Computed values

According to r2SCAN+rVV10, a cubic LuIr2(110)/orthorhombic ZrO2(110) stack, fit 2 has a shortest nearest-neighbor distance across the interface of 2.18 angstrom and an interface dipole barrier of 1.41 eV.
According to HSE06 + SOC, the Si–Si0.15625Ge0.75Sn0.09375 heterointerface (substrate: Si0.75Ge0.25(001)) has a CBO (Si0.15625Ge0.75Sn0.09375 relative to Si) of 0.389 eV, a VBO (Si relative to Si0.15625Ge0.75Sn0.09375) of -0.994 eV, a theoretical band gap of Si of 0.961 eV and a theoretical band gap of Si0.15625Ge0.75Sn0.09375 of 0.357 eV.
According to r2SCAN+rVV10, Pm-3m TbZn(110) on P-62m Pd2Si(10-10) has a W_sep of 3.21 J m⁻², a shortest nearest-neighbor distance across the interface of 2.51 angstrom and a work function of TbZn minus that of Pd2Si of -1.09 eV.
At the r2SCAN+rVV10 with HSE06 band edges level, Pm-3m CsPbCl3(100) on Fd-3m Ge(100) shows a VBO (CsPbCl3 relative to Ge) of -2.26 eV and a CBO (CsPbCl3 relative to Ge) of -1.38 eV.
According to r2SCAN+rVV10, a trigonal PtSe2(0001)/cubic Au(111) stack has a W_sep of 0.954 J m⁻², a shortest nearest-neighbor distance across the interface of 2.63 angstrom and a work function of PtSe2 minus that of Au of -0.235 eV.
According to r2SCAN+rVV10, P63/mmc Nb2GaC(0001) on F-43m InSb(111)B, fit 3 has a shortest nearest-neighbor distance across the interface of 2.85 angstrom and an interface dipole barrier of -0.0998 eV.
According to r2SCAN+rVV10 with HSE06 band edges, the rhombohedral Ba3As2O8(01-12)/rhombohedral RbErS2(10-14) interface (remark: 4f levels left out) has a VBO (Ba3As2O8 relative to RbErS2) of -2.89 eV and a CBO (Ba3As2O8 relative to RbErS2) of 0.217 eV.
According to r2SCAN meta-GGA, Rh3W on amorphous SiO2 (remark: a learned potential made the glass) has an effective workfunction Φ_eff of 4.36 eV, a workfunction of the detached gate metal of 4.54 eV and a rigid work of separation of 0.693 J m⁻².
At the r2SCAN+rVV10 level, a cubic Mo(110)/trigonal SiO2(10-10) stack shows a shortest nearest-neighbor distance across the interface of 2.10 angstrom.
According to r2SCAN+rVV10, I4/mmm In(101) on P4/mbm V3B2(201) has a W_sep of 2.34 J m⁻², a shortest nearest-neighbor distance across the interface of 2.47 angstrom and a work function of In minus that of V3B2 of -0.632 eV.
At the r2SCAN+rVV10 level, Au(001) on HfO2(−111) (baddeleyite structure) (remark: this method failed a lab check: a work of adhesion's change between two substrates) shows a W_sep of 0.850 J m⁻², a work of adhesion (limited to the metal's work of cohesion) of 0.853 J m⁻² and a Young's contact angle of 113 deg.
According to r2SCAN+rVV10 with HSE06 band edges, the cubic ZrCoBi(100)/tetragonal Cu2CdSiTe4(001) interface has a VBO (ZrCoBi relative to Cu2CdSiTe4) of 0.0990 eV and a CBO (ZrCoBi relative to Cu2CdSiTe4) of 0.255 eV.
According to r2SCAN meta-GGA, ScPt2Si (Cmcm) has a magnetic moment of 0.00 μB/atom.
According to the RPA on formation and cohesion (on r2SCAN's orbitals), C16 Zr2Fe has an E_coh (RPA) of 5.41 eV/atom.
According to r2SCAN+rVV10, Pm-3m PrMg(110) on Ia-3 La2O3(110) has a shortest nearest-neighbor distance across the interface of 2.32 angstrom and an interface dipole barrier of 2.44 eV.
According to r2SCAN+rVV10, a tetragonal Nd2O2Te(103)/cubic GaAs(110) stack has a W_sep of 0.606 J m⁻², a shortest nearest-neighbor distance across the interface of 1.96 angstrom and an interface dipole barrier of -0.979 eV.
At the r2SCAN meta-GGA level, Hf5Si3 on Ge(110) shows an interfacial energy of 0.256 J m⁻².
At the HSE06 + SOC level, the CdMgTe (Cd fraction 0.9375)–CdMgTe (Cd fraction 0.25) heterointerface (substrate: Cd0.9375Mg0.0625Te(110)) shows a CBO (Cd0.25Mg0.75Te relative to Cd0.9375Mg0.0625Te) of 0.598 eV, a VBO (Cd0.9375Mg0.0625Te relative to Cd0.25Mg0.75Te) of 0.447 eV, a theoretical band gap of Cd0.9375Mg0.0625Te of 1.36 eV and a theoretical band gap of Cd0.25Mg0.75Te of 2.41 eV.
According to r2SCAN+rVV10 with HSE06 band edges, Pd(001)/B-type pentoxide-structured Nb2O5(100) has a ΦBn of 0.600 eV.
According to r2SCAN+rVV10, Pd(111)/ZrO2(100) (polar orthorhombic hafnia type) has an interfacial distance of 1.73 angstrom.
According to r2SCAN+rVV10 with HSE06 band edges, cubic NiAl(110) on a trigonal BaMg2P2(0001) substrate, fit 2 (remark: this method failed a lab check: a barrier's change between two metals on one substrate) has a ΦBn of 0.329 eV and a ΦBp of 1.43 eV.
At the r2SCAN+rVV10 level, a cubic TiN(100)/trigonal Hf2N2S(0001) stack (remark: this method failed a lab check: work of separation) shows a W_sep of 1.75 J m⁻².
At the r2SCAN+rVV10 level, a cubic LaMg(100)/tetragonal Ba4As2O(001) stack (remark: this method failed a lab check: work of separation) shows a W_sep of 0.830 J m⁻².
According to r2SCAN+rVV10, I4/mmm Gd2BiO2(001) on Fd-3m YIr2(100) has a W_sep of 3.08 J m⁻², a shortest nearest-neighbor distance across the interface of 3.00 angstrom and a work function of Gd2BiO2 minus that of YIr2 of -0.573 eV.
According to r2SCAN+rVV10, Ir(001)/ZrO2(110) (polar orthorhombic hafnia type) (remark: this method failed a lab check: a work of adhesion's change between two substrates) has a W_sep of 1.84 J m⁻², a work of adhesion (limited to the metal's work of cohesion) of 1.84 J m⁻² and a Young's contact angle of 119 deg.
At the r2SCAN meta-GGA level, TcCoIn (I4mm) shows a cell volume per atom of 14.8 A^3/atom.
According to r2SCAN+rVV10 with HSE06 band edges, C2/m SrBi2O4(100) on Fm-3m LiF(100) has a VBO (SrBi2O4 relative to LiF) of 3.81 eV and a CBO (SrBi2O4 relative to LiF) of -4.50 eV.
According to r2SCAN+rVV10 with HSE06 band edges, cubic Ag(111) on a cubic Cs2ZrCl6(111) substrate (remark: this method failed a lab check: a barrier's change between two metals on one substrate) has a ΦBn of 1.09 eV and a ΦBp of 3.83 eV.
At the r2SCAN+rVV10 level, a rhombohedral GeSb2Te4(0001)/tetragonal Ba2HfS4(101) stack shows a W_sep of 0.291 J m⁻², a shortest nearest-neighbor distance across the interface of 2.97 angstrom and an interface dipole barrier of 0.397 eV.
At the r2SCAN+rVV10 with HSE06 band edges level, P-31m Ta2N(10-10) on Pnma BaBr2(001) (remark: this method failed a lab check: a barrier's change between two metals on one substrate) shows a ΦBn of 1.17 eV and a ΦBp of 4.03 eV.
According to r2SCAN+rVV10 with HSE06 band edges, Re(0001)/ZrO2(001) (tetragonal zirconia type) has a ΦBn of 1.39 eV.
At the r2SCAN+rVV10 with HSE06 band edges level, the tetragonal LaOF(100)/hexagonal MoSe2(0001) interface, fit 2 shows a VBO (LaOF relative to MoSe2) of -0.837 eV and a CBO (LaOF relative to MoSe2) of 4.16 eV.